First-principles data

| Crystal | System | Theory | Remark | ¹⁷O Fermi contact term [MHz] | Principal value of A(¹⁷O) with the smallest magnitude [MHz] | Principal ¹⁷O hyperfine coupling constant of intermediate magnitude [MHz] | Principal value of A(¹⁷O) with the largest magnitude [MHz] |
|---|---|---|---|---|---|---|---|
| amorphous Ga-Zn oxide (Ga:Zn = 1:1) | O atom (neighbours Zn at 1.94 Å (which has 3 O), Ga at 1.95 Å (5 O), Zn at 2.01 Å (4 O), Zn at 2.14 Å (3 O); 1.97 Å from the defect) at an O vacancy holding one H (charge 0; as H on metal; the missing O was bonded to 1 Ga and 3 Zn; nearest metals Zn at 1.7 Å, Zn at 2.0 Å, Ga at 2.2 Å, Zn at 2.3 Å and Ga at 3.3 Å) | HSE06 on r²SCAN geometries | not checked against measurements; a learned potential made the glass; this form is never the stable one in HSE06 | -81.0 | -67.0 | -67.0 | -109 |
| amorphous In-Zn oxide (In:Zn = 1:3) | O atom (neighbours Zn at 1.98 Å (which has 4 O), Zn at 2.07 Å (5 O), Zn at 2.08 Å (4 O), In at 2.22 Å (5 O); H at 2.21 Å; 2.21 Å from the defect) at interstitial H (charge 0; as H on metal; nearest metals Zn at 1.7 Å, Zn at 2.0 Å, Zn at 2.2 Å, Zn at 2.7 Å and Zn at 2.8 Å) | LAK on r²SCAN geometries | a learned potential made the glass; the structure isn't a minimum in HSE06; this form is never the stable one in HSE06 | -68.0 | -40.0 | -41.0 | -124 |
| In-Ga-Zn oxide (amorphous, 2:1:1 metal atomic ratio) | O atom (neighbours Ga at 1.84 Å (which has 3 O), Ga at 1.89 Å (4 O), In at 2.18 Å (6 O); 3.28 Å from the defect) at an O vacancy (charge +1; the missing O was bonded to 1 Ga and 2 Zn; nearest metals Ga at 1.8 Å, Zn at 2.0 Å, Zn at 2.8 Å, Zn at 3.0 Å and Zn at 3.3 Å) | LAK on r²SCAN geometries | not checked against measurements; a learned potential made the glass; this form is never the stable one in HSE06 | -45.8 | -34.9 | -35.1 | -67.5 |
| amorphous InGaZnO4 of low density (4.75 g/cm³) | O atom (neighbours Ga at 1.81 Å (which has 3 O), Ga at 1.89 Å (4 O), In at 2.20 Å (5 O); 3.29 Å from the defect) at an O vacancy (charge +1; the missing O was bonded to 2 In and 1 Ga; nearest metals In at 1.8 Å, Ga at 2.0 Å, Zn at 3.0 Å, In at 3.1 Å and Ga at 3.4 Å) | HSE06 on r²SCAN geometries | not checked against measurements; a learned potential made the glass; this form is never the stable one in HSE06 | -24.2 | -11.8 | -12.2 | -48.5 |
| In-Ga-Zn oxide (amorphous, 1:3:2 metal atomic ratio) | O atom (neighbours Ga at 1.85 Å (which has 4 O), Ga at 1.85 Å (3 O), Zn at 1.98 Å (4 O); 2.8 Å from the defect) at an O vacancy holding one H (charge 0; as H on metal; the missing O was bonded to 2 Ga and 1 Zn; nearest metals Ga at 1.7 Å, Zn at 2.0 Å, Ga at 2.8 Å, Ga at 3.3 Å and Ga at 3.3 Å) | HSE06 on r²SCAN geometries | not checked against measurements; a learned potential made the glass; it may ionize in a larger cell; this form is never the stable one in HSE06 | -83.0 | -70.0 | -71.0 | -108 |
| amorphous Ga2O3 | O atom (neighbours Ga at 1.82 Å (which has 3 O), Ga at 1.87 Å (5 O), Ga at 1.93 Å (5 O); 6.1 Å from the defect) at an O vacancy holding one H (charge 0; as H on metal; the missing O was bonded to 3 Ga; nearest metals Ga at 1.8 Å, Ga at 1.8 Å, Ga at 1.9 Å, Ga at 3.1 Å and Ga at 3.7 Å) | HSE06 on r²SCAN geometries | not checked against measurements; a learned potential made the glass; this form is never the stable one in HSE06 | -59.9 | -49.9 | -50.0 | -79.8 |
| In-Ga-Zn oxide (amorphous, 5:1:3 metal atomic ratio) | O atom (neighbours In at 2.12 Å (which has 6 O), In at 2.12 Å (4 O), In at 2.14 Å (4 O), In at 2.23 Å (6 O); 2.61 Å from the defect) at an O vacancy (charge +1; the missing O was bonded to 4 In; nearest metals In at 2.0 Å, In at 2.3 Å, In at 2.4 Å, In at 2.6 Å and In at 3.7 Å) | HSE06 on r²SCAN geometries | not checked against measurements; a learned potential made the glass; it may ionize in a larger cell; this form is never the stable one in HSE06 | -72.6 | -59.9 | -60.4 | -97.5 |
| amorphous ternary oxide containing indium and zinc in a mole ratio of 2 to 1 | O atom (neighbours In at 2.10 Å (which has 6 O), Zn at 2.11 Å (5 O), In at 2.12 Å (6 O), In at 2.23 Å (4 O); 2.9 Å from the defect) at an O vacancy (charge +1; the missing O was bonded to 2 In and 1 Zn; nearest metals Zn at 2.0 Å, In at 2.0 Å, In at 2.0 Å, In at 3.6 Å and Zn at 3.6 Å) | LAK on r²SCAN geometries | not checked against measurements; a learned potential made the glass; the structure isn't a minimum in HSE06; it may ionize in a larger cell; this form is never the stable one in HSE06 | -76.0 | -63.0 | -63.0 | -101 |
| In-Ga-Zn oxide (amorphous, 4:1:1 metal atomic ratio) | O atom (neighbours In at 2.10 Å (which has 5 O), In at 2.12 Å (5 O), In at 2.20 Å (5 O); 5.63 Å from the defect) at an O vacancy holding one H (charge 0; as H on metal; the missing O was bonded to 2 In, 1 Ga and 1 Zn; nearest metals Zn at 2.0 Å, In at 2.3 Å, In at 2.3 Å, Ga at 2.3 Å and Ga at 3.3 Å) | LAK on r²SCAN geometries | not checked against measurements; a learned potential made the glass; it may ionize in a larger cell; this form is never the stable one in HSE06 | -62.8 | -53.8 | -54.1 | -80.4 |
| In-Ga-Zn oxide (amorphous, 3:1:2 metal atomic ratio) | O atom (neighbours Zn at 2.08 Å (which has 4 O), In at 2.17 Å (5 O), In at 2.25 Å (6 O), In at 2.27 Å (6 O); 2.4 Å from the defect) at interstitial H (charge 0; as H on metal; nearest metals In at 2.4 Å, Zn at 2.7 Å, Zn at 2.8 Å, Zn at 3.0 Å and In at 3.1 Å) | r2SCAN meta-GGA | a learned potential made the glass; the structure isn't a minimum in HSE06; this form is never the stable one in HSE06 | -24.9 | -12.2 | -12.3 | -50.2 |
| In-Ga-Zn oxide (amorphous, 1:4:1 metal atomic ratio) | O atom (neighbours Ga at 1.80 Å (which has 4 O), Ga at 1.83 Å (4 O), In at 2.32 Å (4 O); 2.3 Å from the defect) at an O vacancy (charge +1; the missing O was bonded to 1 In and 2 Ga; nearest metals In at 1.2 Å, Ga at 2.6 Å, Ga at 3.1 Å, Ga at 3.3 Å and Zn at 3.4 Å) | r2SCAN meta-GGA | not checked against measurements; a learned potential made the glass; this form is never the stable one in HSE06 | -68.4 | -58.4 | -58.5 | -88.2 |
| In-Ga-Zn oxide (amorphous, 1:2:1 metal atomic ratio) | O atom (neighbours Ga at 1.84 Å (which has 3 O), Ga at 1.90 Å (4 O), Ga at 1.92 Å (4 O); 2.83 Å from the defect) at an O vacancy (charge +1; the missing O was bonded to 3 Ga; nearest metals Ga at 1.8 Å, Ga at 1.9 Å, Ga at 2.1 Å, Zn at 2.7 Å and Ga at 3.6 Å) | r2SCAN meta-GGA | not checked against measurements; a learned potential made the glass; this form is never the stable one in HSE06 | -58.1 | -46.1 | -46.5 | -81.6 |